* hexagonal HgScHf2N2 in #194: r2SCAN density 11.76 g/cm³, energy above competing phases 37 meV/atom, cohesive energy 5.90 eV/atom, states at Fermi level 0.32 per eV per atom
* hexagonal Ba5Bi3 in #193: r2SCAN+rVV10 density 6.18 g/cm³, energy above competing phases -42 meV/atom, cohesive energy 3.50 eV/atom [experiment: density 6.31 g/cm³ (Mn5Si3 type, X-ray diffraction)]